Simulation summary

Formula; Symmetry; System; Functional; Remark; Dopant segregation energy at the site closest to the fault plane, taken from the side of the polar fault with the lower dopant energy, negative values meaning segregation is favored [eV]; Dopant segregation energy at the most favorable site near the fault, taken from the side of the polar fault with the lower dopant energy, negative values meaning segregation is favored [eV]
GaAs (gallium monoarsenide); F4̄3m; Ge substituting for As at the (111) coherent twin boundary, rotational twin, defect charge q = -1; PBEsol on rescaled r2SCAN geometries (VASP); "not checked against measurements; uncertain by about 0.005 eV from the potential step across the fault"; 0.015; 0.000